DFT results

With rev-vdW-DF2, we obtain for the band of the Hf-O stretch of OH bonded to Al and Hf (mixed with the Al-O stretch of OH bonded to Al and Hf; one mode per cell) at the reacting site after the step Hf-O-H* + AlMe3 → Hf-O-AlMe2* + CH4 (earlier: HfCl4 binds at O-H and loses Cl as HCl, then H2O replaces the grafted group's Cl with OH, releasing HCl (three times)) on low-cristobalite SiO2(101) (single-silanol coverage: 4.9 nm⁻²) (simulation cell of 1.6 nm²) (remark: not checked against measurements; the product may have lower forms) an infrared intensity (per cell, field normal to the surface) of 0.8 km/mol.